DFT results

Calculations on Hf-site Mo (Mo_Hf) in monoclinic HfO2 [P21/c, no. 14] (in its lowest form at each charge) with HSE06 (remark: the supercell may bias an open shell's anisotropy; not checked against measurements) yield a lowest principal value of the elastic dipole (positive if it expands the crystal) (charge +1, Fermi level at the valence band top) of -10.3 eV, a middle principal value of the elastic dipole (positive if it expands the crystal) (charge +1, Fermi level at the valence band top) of -5.8 eV and a highest principal value of the elastic dipole (positive if it expands the crystal) (charge +1, Fermi level at the valence band top) of -3.2 eV.

Calculations on the H-C pair (H_i–C_As) in c-BAs (in its lowest form at each charge) with DD-r2SCAN (remark: not checked against measurements) yield a lowest principal value of the elastic dipole (positive if it expands the crystal) (charge 0) of -12.1 eV, a middle principal value of the elastic dipole (positive if it expands the crystal) (charge 0) of -12.1 eV and a highest principal value of the elastic dipole (positive if it expands the crystal) (charge 0) of 1.1 eV.

With HSE06, we obtain for the H-N pair (H_i–N_P) in zinc blende GaP [F-43m, no. 216] (in its lowest form at each charge) (remark: not checked against measurements) a lowest principal value of the elastic dipole (positive if it expands the crystal) (charge +1, Fermi level at the valence band top) of -6.3 eV, a middle principal value of the elastic dipole (positive if it expands the crystal) (charge +1, Fermi level at the valence band top) of -6.3 eV and a highest principal value of the elastic dipole (positive if it expands the crystal) (charge +1, Fermi level at the valence band top) of 4.8 eV.

With DD-r2SCAN, we obtain for the F-As pair (F_i–As_Si) in diamond cubic Si (in its lowest form at each charge) a lowest principal value of the elastic dipole (positive if it expands the crystal) (charge 0) of 5.6 eV, a middle principal value of the elastic dipole (positive if it expands the crystal) (charge 0) of 6.2 eV and a highest principal value of the elastic dipole (positive if it expands the crystal) (charge 0) of 6.2 eV.

With r²SCAN, we obtain for Si-site Au (Au_Si) in beta-Si3N4 [P63/m, no. 176] (in its lowest form at each charge) (remark: the spin is unsure; not checked against measurements) a lowest principal value of the elastic dipole (positive if it expands the crystal) (charge -1, Fermi level at the valence band top) of 7.8 eV, a middle principal value of the elastic dipole (positive if it expands the crystal) (charge -1, Fermi level at the valence band top) of 19.2 eV and a highest principal value of the elastic dipole (positive if it expands the crystal) (charge -1, Fermi level at the valence band top) of 26.5 eV.

With HSEsol, we obtain for Ga-site Sb (Sb_Ga) in hexagonal GaN (in its lowest form at each charge) (remark: not checked against measurements) a lowest principal value of the elastic dipole (positive if it expands the crystal) (charge 0) of 11.4 eV, a middle principal value of the elastic dipole (positive if it expands the crystal) (charge 0) of 11.4 eV and a highest principal value of the elastic dipole (positive if it expands the crystal) (charge 0) of 20.2 eV.

Calculations on the B-B pair (B_C–B_C) in 4H-SiC (in its lowest form at each charge) with HSE06 (remark: not checked against measurements) yield a lowest principal value of the elastic dipole (positive if it expands the crystal) (charge -1, Fermi level at the valence band top) of 4.0 eV, a middle principal value of the elastic dipole (positive if it expands the crystal) (charge -1, Fermi level at the valence band top) of 17.2 eV and a highest principal value of the elastic dipole (positive if it expands the crystal) (charge -1, Fermi level at the valence band top) of 20.9 eV.

With HSE06, we obtain for the H-vacancy pair (H_i–V_Ge) in argutite (GeO2) (in its lowest form at each charge) (remark: not checked against measurements) a lowest principal value of the elastic dipole (positive if it expands the crystal) (charge -3, Fermi level at the valence band top) of 4.5 eV, a middle principal value of the elastic dipole (positive if it expands the crystal) (charge -3, Fermi level at the valence band top) of 12.4 eV and a highest principal value of the elastic dipole (positive if it expands the crystal) (charge -3, Fermi level at the valence band top) of 14.7 eV.